| formula | symmetry | system | theory | remark | result |
|---|---|---|---|---|---|
| germanium (100)-(2×1) surface, dimer dangling bonds each saturated by one H | - | reaction Ge-H* + Zr(NMe2)4 → Ge-NMe2* + ZrH(NMe2)3 (ligand's swap with surface hydrogen), periodic surface cell, 1.28 nm² | RPBE//r2SCAN+rVV10 | not checked against measurements | adsorption energy before reaction (negative if bound) 0.63 eV; reaction energy (from the separated reactants to the separated products) 1.11 eV; reaction energy (from the separated reactants to the adsorbed products, before desorption) 1.78 eV; desorption energy of the gaseous product -0.67 eV |
| monoclinic HfO2 | P21/c | Ca on Hf's site next to a vacancy of O, charge -1, spin 1/2, on the O site with 3 Hf at a mean 2.08 Å, about C1 symmetry, nucleus: Hf with 6 O at 2.04 to 2.23 Å, 3.44 Å from the atom with the most spin | DD-PBE0 on HSE06 geometries | - | net spin on the atom (in its Voronoi cell) 0.228 electrons |